Calculated properties

Within HSE06-D3(BJ)//r2SCAN+rVV10, the reaction O-H* + ZrCp(NMe2)3 → O-Zr(C5H5)(NMe2)2* + HNMe2 (ZrCp(NMe2)3 = (cyclopentadienyl)tris(dimethylamido)zirconium) at a full inhibitor layer of (dimethylamino)trimethylsilane (bound by SiMe3(NMe2) + H* → SiC3H9* + C2H7N; 2.5 per nm²), less one molecule per cell, on amorphous HfO2 with 6.7×10¹⁴ OH/cm² (1.19 nm² of surface per supercell) (remark: not checked against measurements; one patch of a glass that a learned potential made) is found to have a reaction energy (from the separated reactants to the adsorbed products) of -1.28 eV. The reaction O-H* + Ru(EtCp)2 → O-Ru(EtCp)* + EtCpH (Ru(EtCp)2 = bis(ethylcyclopentadienyl)ruthenium) at a full inhibitor layer of octylphosphonic acid (bound by OctPO3H2 + OH* → PC8H18O3* + H2O; 4.1 per nm²), less one molecule per cell, on amorphous SiO2 with 4.1×10¹⁴ OH/cm² (1.45 nm² of surface per supercell) was studied in HSE06-D3(BJ)//r2SCAN+rVV10 (remark: not checked against measurements; one patch of a glass that a learned potential made; the reference layer relaxed to a lower form; the slab has a lower form), where its reaction energy (from the separated reactants to the adsorbed products) equals 1.77 eV. Within r2SCAN+rVV10, the reaction C4H12NSi* → CH3* + C3H9NSi* at a full inhibitor layer of bis(dimethylamino)dimethylsilane (bound by SiMe2(NMe2)2 → SiC4H12N* + C2H6N*; 1.3 per nm²) on clean W(110) (1.48 nm² of surface per supercell) (remark: this method missed its lab check on layers' densities and losses; the products may lie far above their lowest places) is found to have a reaction energy (to the adsorbed products) of 0.48 eV. Within optB88-vdW//r2SCAN+rVV10, the reaction C8H18O3P* + H2 → OctPO3H2 + H* at a full inhibitor layer of octylphosphonic acid (bound by OctPO3H2 → PC8H18O3* + ½ H2; 5.0 per nm²) on clean TiN (100) facet (1.78 nm² of surface per supercell) (remark: r2SCAN+rVV10 missed its lab check on layers' densities and losses) is found to have a reaction energy (from the separated reactants to the adsorbed products) of 1.29 eV, a reaction energy (from the separated reactants to the separated products) of 4.82 eV and a desorption energy of the gaseous product of 3.53 eV. Within rev-vdW-DF2//r2SCAN+rVV10, the reaction Ru(tmm)(CO)3 → Ru(CO)3* + tmm* (Ru(tmm)(CO)3 = tricarbonyl(trimethylenemethane)ruthenium) at a full inhibitor layer of (dimethylamino)trimethylsilane (bound by SiMe3(NMe2) → SiC5H14N* + ½ H2; 1.9 per nm²), less one molecule per cell, on clean Cu(110) (1.08 nm² of surface per supercell) (remark: not checked against measurements) is found to have a reaction energy (from the separated reactants to the adsorbed products) of -1.73 eV. Within rev-vdW-DF2//r2SCAN+rVV10, the reaction Hf(NMe2)4 → Hf(NMe2)3* + NMe2* (Hf(NMe2)4 = tetrakis(dimethylamido)hafnium) at a full inhibitor layer of benzenethiol (bound by PhSH → C6H5S* + ½ H2; 1.9 per nm²) on clean Ru(0001) (1.57 nm² of surface per supercell) (remark: not checked against measurements; the inhibitors move aside, over an unknown barrier) is found to have a reaction energy (from the separated reactants to the adsorbed products) of 0.16 eV. Within optB88-vdW//r2SCAN+rVV10, the reaction [C4H9S]* + HfCl4 → Cl* + [C4H9S]HfCl3 at a full inhibitor layer of butanethiol (bound by BuSH + NH2* → C4H9S* + NH3; 3.4 per nm²) on Si(100)(2×1) saturated with one NH2/H pair per dimer (all NH2 on one side of the row) (1.18 nm² of surface per supercell) (remark: not checked against measurements) is found to have a reaction energy (from the separated reactants to the adsorbed products) of -0.24 eV. Within HSE06-D3(BJ)//r2SCAN+rVV10, the reaction O-[C3H9Si]* + InCp → O-In* + [C3H9Si]C5H5 (InCp = (cyclopentadienyl)indium) at a full inhibitor layer of (dimethylamino)trimethylsilane (bound by SiMe3(NMe2) + H* → SiC3H9* + C2H7N; 2.7 per nm²) on amorphous Al2O3 with 7.2 OH per nm² (1.11 nm² cell) (remark: not checked against measurements; one patch of a glass that a learned potential made; the slab has a lower form) is found to have a reaction energy (from the separated reactants to the adsorbed products) of 0.92 eV and a reaction energy (from the separated reactants to the separated products) of 1.75 eV. The reaction O-H* + Ru(EtCp)2 → O-Ru(EtCp)* + EtCpH (Ru(EtCp)2 = bis(ethylcyclopentadienyl)ruthenium) at a full inhibitor layer of acetic acid (bound by AcOH + OH* → C2H3O2* + H2O; 4.1 per nm²), less one molecule per cell, on model native oxide of Mo: a-MoO3, 4.1 OH nm⁻² (1.46 nm² of surface per supercell) was studied in optB88-vdW//r2SCAN+rVV10 (remark: not checked against measurements; a structure isn't fully relaxed; one patch of a glass that a learned potential made; the reference layer relaxed to a lower form), where its reaction energy (from the separated reactants to the adsorbed products) equals -0.40 eV and its reaction energy (from the separated reactants to the separated products) equals 1.23 eV.